compound	symmetry	system	method	remark	ionization potential [eV]	measured
Ca₄AsNSe(100)	I4mm	outermost layer Ca₄AsNSe, subsurface Ca₄AsNSe, from the bulk band edges	DFT-HSE06	-	3.73	-
marcasite RuP$_2$(101)	-	P-terminated, with Ru beneath, from the bulk band edges	DFT-HSE06	-	5.33	-
tetragonal KNaNdNbO$_5$(101)	P4/nmm	Na-terminated, with 2 O beneath, from the bulk band edges	DFT-HSE06	4f levels left out	5.18	-
SrGeO3	P21/c	(012) surface, ending in O over 3 O, from the bulk band edges	DFT-HSE06	-	7.62	-
KTb2CuS4	Cmcm	(001) surface, ending in KCuS over S, from the bulk band edges	DFT-r2SCAN	4f levels left out	4.39	-
monoclinic ordered Hf$_{0.5}$Zr$_{0.5}$Se$_2$(100)	C2/m	terminated by 2 Se, with HfZr beneath, from the bulk band edges	r2SCAN+rVV10	-	5.89	-
monoclinic Ca$_2$PtRhO$_6$(001)	C2/m	O-terminated, with Rh beneath, from the bulk band edges	DFT-HSE06	-	6.84	-
Si2BP	I-42d	(112) surface, ending in Si over Si and BP, from the bulk band edges	DFT-r2SCAN	-	5.32	-
orthorhombic LiSiB$_6$(110)	Cmce	B-terminated, with B and LiSiB$_4$ beneath, from the bulk band edges	DFT-HSE06	-	5.15	-
monoclinic SrRuO$_3$(11$\bar{1}$)	P2$_1$/m	O-terminated, with O beneath, from the bulk band edges	DFT-r2SCAN	-	4.43	-
monoclinic Ba$_2$GdCl$_7$(102)	P2$_1$/c	terminated by 2 Cl, with Cl beneath, from the bulk band edges	r2SCAN+rVV10	-	7.68	-
monoclinic CaNbF$_6$(11$\bar{1}$)	C2/m	F-terminated, with CaNbF$_4$ beneath, from the bulk band edges	DFT-HSE06	-	5.69	-
orthorhombic CoPdPt$_2$O$_6$(021)	Cmmm	terminated by 2 O, with O beneath, from the bulk band edges	DFT-HSE06	-	6.76	-
tetragonal CsRb$_2$SiF$_7$(210)	P4/mbm	terminated by CsF (out of CsSiF), with 2 F, Rb, F, Rb, Si (out of CsSiF), F and F beneath, from the bulk band edges	DFT-r2SCAN	-	5.77	-
moganite (SiO2)	C2/c	(001) surface, ending in O over Si, from the bulk band edges	DFT-HSE06	-	10.61	SiO2 (amorphous): ionisation energy = 9.4 eV
orthorhombic BaZrO$_3$(001)	Imma	terminated by half a layer of O, with BaZrO beneath, from the bulk band edges	DFT-r2SCAN	-	6.30	-